Simulation summary

We ran SCAN on In$_2$PN (P$\bar{4}$m2) (remark: doubtful: it includes the strain energy of another functional's geometry) and found that its alloy formation enthalpy from the F$\bar{4}$3m parent compounds InP and InN is 157.5 meV atom⁻¹.